First-principles data

[r2SCAN+D3(BJ)] MoVS2Te2 in P3m1: DOS within ~0.2 eV of E_F = 0.156 states/eV per atom, electron spin polarization in an energy window around E_F = -36.45 %, maximum local spin moment = 0.842 μB
[PW91] FeMnB2 in Amm2: DOS within ~0.2 eV of E_F = 0.540 states/eV per atom, mean magnitude of the group velocity on the Fermi surface = 2.988 10⁵ m/s, electron spin polarization in an energy window around E_F = -28.55 %, maximum local spin moment = 1.790 μB
[WC] IrSi in Pm-3m, external pressure of 1.5 GPa: DOS within ~0.2 eV of E_F = 1.138 states/eV per atom, mean magnitude of the group velocity on the Fermi surface = 3.458 10⁵ m/s
[PBE] C54 TiSi2 in Fddd: DOS within ~0.2 eV of E_F = 0.373 states/eV per atom
[PBEsol] V2O5 in I4/mmm: DOS within ~0.2 eV of E_F = 0.301 states/eV per atom
[PBEsol] Ca2Ag2CTe in P-6m2, on the lattice of Sr2Ag2CTe (remark: doubtful): DOS within ~0.2 eV of E_F = 0.043 states/eV per atom
[PBE] ordered Zr0.5Ti0.5Se2 in P-4m2 (remark: doubtful): DOS within ~0.2 eV of E_F = 0.114 states/eV per atom
[WC] Ti4IrNi3 in P4/mmm: DOS within ~0.2 eV of E_F = 1.267 states/eV per atom
[LDA] CoNiGeSi in Pmc21, [100] axis strained uniaxially by -1.5%: DOS within ~0.2 eV of E_F = 0.378 states/eV per atom
[vdW-DF-cx] VMoSe4, sheet: DOS within ~0.2 eV of E_F = 0.549 states/eV per atom, electron spin polarization in an energy window around E_F = -14.97 %, maximum local spin moment = 0.637 μB
[PBE] Ag6CS in P-6m2, cell parameters taken from Na6CS: DOS within ~0.2 eV of E_F = 0.313 states/eV per atom
[MS2] CuAl2-type Zr2Fe, +3.38% shear, axes [001] and [110]: DOS within ~0.2 eV of E_F = 0.813 states/eV per atom, strain-induced change in total energy = 1.991 meV/atom, τ = 1.143 GPa
[LDA] GaBSb2 in R3m: DOS within ~0.2 eV of E_F = 0.061 states/eV per atom
[LDA] Ti3Mn in Pm-3m: DOS within ~0.2 eV of E_F = 1.764 states/eV per atom, mean magnitude of the group velocity on the Fermi surface = 2.832 10⁵ m/s, electron spin polarization in an energy window around E_F = -1.82 %, maximum local spin moment = 1.536 μB
[LDA] HfVN2 in P-6m2: DOS within ~0.2 eV of E_F = 0.423 states/eV per atom, mean magnitude of the group velocity on the Fermi surface = 3.396 10⁵ m/s
[PBEsol] Fe2CoPt3Ni2 in Pmmm: DOS within ~0.2 eV of E_F = 0.607 states/eV per atom, electron spin polarization in an energy window around E_F = -40.48 %, maximum local spin moment = 3.026 μB
[PW91] TiCo in Pm-3m (remark: not the ground state): DOS within ~0.2 eV of E_F = 0.996 states/eV per atom, mean magnitude of the group velocity on the Fermi surface = 3.297 10⁵ m/s, electron spin polarization in an energy window around E_F = 24.64 %, maximum local spin moment = 0.800 μB
[LAK] Ti2P4Te in P-6m2: DOS within ~0.2 eV of E_F = 0.422 states/eV per atom
[RPBE] NiAs-type PdSb, initial space group P63/mmc: DOS within ~0.2 eV of E_F = 0.480 states/eV per atom, mean magnitude of the group velocity on the Fermi surface = 7.598 10⁵ m/s
[r2SCAN] TiWC in P3m1, at 10 GPa: DOS within ~0.2 eV of E_F = 0.234 states/eV per atom, mean magnitude of the group velocity on the Fermi surface = 2.421 10⁵ m/s
[r2SCAN] Hf2Si3C3Sn2 in R3m: DOS within ~0.2 eV of E_F = 0.456 states/eV per atom
[PBEsol] Ni2GaSb in Pmn21, [001] axis strained uniaxially by -1.2%: DOS within ~0.2 eV of E_F = 0.310 states/eV per atom, strain-induced change in total energy = 0.674 meV/atom, uniaxial normal stress (compression negative) = -0.830 GPa
[PBE] Mo2RhPtAl4 in R-3m, external pressure of 12 GPa: DOS within ~0.2 eV of E_F = 1.153 states/eV per atom, maximum local spin moment = 0.354 μB
[WC] MgIr2Al in Fm-3m: DOS within ~0.2 eV of E_F = 0.310 states/eV per atom, mean magnitude of the group velocity on the Fermi surface = 8.776 10⁵ m/s
[PBEsol] BaHfZn2 in P4/mmm, -1% uniaxial strain along [110]: DOS within ~0.2 eV of E_F = 0.623 states/eV per atom, mean magnitude of the group velocity on the Fermi surface = 4.105 10⁵ m/s, strain-induced change in total energy = 0.545 meV/atom, uniaxial normal stress (compression negative) = -0.870 GPa
[PBE] MoP in P63/mmc: DOS within ~0.2 eV of E_F = 1.025 states/eV per atom, ΔE relative to the WC-type structure = 608.7 meV/atom
[PBEsol] rock-salt InAs in Fm-3m: DOS within ~0.2 eV of E_F = 0.565 states/eV per atom, mean magnitude of the group velocity on the Fermi surface = 8.437 10⁵ m/s
[PBEsol] Li2BiVS6 in R-3: DOS within ~0.2 eV of E_F = 0.590 states/eV per atom
[PBEsol] marcasite-type NiAs2, under biaxial strain of +0.8% in the (001) plane: DOS within ~0.2 eV of E_F = 0.404 states/eV per atom, strain-induced change in total energy = 1.209 meV/atom, direction-averaged in-plane stress σ_ip (positive for tension) = 1.528 GPa
[PW91] face-centered cubic W: DOS within ~0.2 eV of E_F = 1.299 states/eV per atom, mean magnitude of the group velocity on the Fermi surface = 4.723 10⁵ m/s
[PBEsol] IrAl3Cu2 in P4mm, external pressure of 1.5 GPa: DOS within ~0.2 eV of E_F = 0.387 states/eV per atom
[PBE] ZrSnSe3Te, sheet, +1.5% biaxial strain in its plane: DOS within ~0.2 eV of E_F = 0.178 states/eV per atom